Calculated properties

- I-42d MgGeAs2(001) on Fm-3m SrS(100): r2SCAN+rVV10 interfacial work of separation 0.790 J m⁻², shortest interatomic distance across the interface 2.32 angstrom, interface dipole barrier 2.59 eV
- hexagonal WS₂(0001)/rhombohedral Ba₂BiSbO₆(0001) interface: r2SCAN+rVV10 interfacial work of separation 0.276 J m⁻², shortest interatomic distance across the interface 3.19 angstrom, interface dipole barrier 0.586 eV
- P63/mmc BN(0001) on P-3m1 CaMg2Sb2(0001), fit 2: r2SCAN+rVV10 interfacial work of separation 0.304 J m⁻², shortest interatomic distance across the interface 3.11 angstrom, interface dipole barrier -0.606 eV
- tetragonal IrO₂(100)/GaSe(0001) [P6₃/mmc] interface, fit 2: r2SCAN+rVV10 (remark: this method failed a lab check: work of separation) interfacial work of separation 0.547 J m⁻²
- hexagonal CaAgP(10-10)/trigonal CaZn₂P₂(0001) interface: r2SCAN+rVV10 interfacial work of separation 1.54 J m⁻², shortest interatomic distance across the interface 2.37 angstrom
- P4mm BaTiO3(100) on F-43m InP(100), fit 2: r2SCAN+rVV10 interfacial work of separation 1.26 J m⁻², shortest interatomic distance across the interface 2.10 angstrom, interface dipole barrier 0.196 eV
- tetragonal HfSiS(001)/tetragonal Mo₃B₂(100) interface: r2SCAN+rVV10 interfacial work of separation 1.64 J m⁻², shortest interatomic distance across the interface 2.13 angstrom, Φ(film) − Φ(substrate) 0.163 eV
- orthorhombic ScGe(010)/cubic IrP₃(110) interface: r2SCAN+rVV10 (remark: this method failed a lab check: work of separation) interfacial work of separation 2.34 J m⁻²
- cubic ScS(100)/cubic CdS(100) interface: r2SCAN+rVV10 (remark: this method failed a lab check: work of separation) interfacial work of separation 0.805 J m⁻²
- orthorhombic Bi₂S₃(100)/cubic ZnSe(110) interface: r2SCAN+rVV10 interfacial work of separation 0.366 J m⁻², shortest interatomic distance across the interface 2.49 angstrom, interface dipole barrier -0.713 eV
- cubic SrCl₂(111)/hexagonal MoSe₂(0001) interface: r2SCAN+rVV10 interfacial work of separation 0.202 J m⁻², shortest interatomic distance across the interface 3.34 angstrom, interface dipole barrier 0.0858 eV
- Im-3m Na(100) on P-6m2 WC(11-20), fit 4: r2SCAN+rVV10 interfacial work of separation 1.60 J m⁻², shortest interatomic distance across the interface 2.40 angstrom, Φ(film) − Φ(substrate) -2.14 eV
- cubic CdTe(100)/tetragonal BaTiO₃(100) interface, fit 2: r2SCAN+rVV10 interfacial work of separation 0.596 J m⁻², shortest interatomic distance across the interface 2.19 angstrom, interface dipole barrier 2.65 eV
- Im-3m Nb(110) on Pm-3m YAg(110): r2SCAN+rVV10 interfacial work of separation 2.84 J m⁻², shortest interatomic distance across the interface 2.73 angstrom, Φ(film) − Φ(substrate) 1.19 eV
- Re(0001) deposited on W₂C(111): r2SCAN+rVV10 interfacial work of separation 4.14 J m⁻², adhesion work (no more than twice the surface energy of the metal) 4.14 J m⁻², wetting angle 73.0 °, interface spacing 1.68 angstrom
- R-3m ScAlCO(01-12) on I4/mmm Ba2HfS4(001): r2SCAN+rVV10 interfacial work of separation 0.705 J m⁻², shortest interatomic distance across the interface 2.34 angstrom, interface dipole barrier 0.706 eV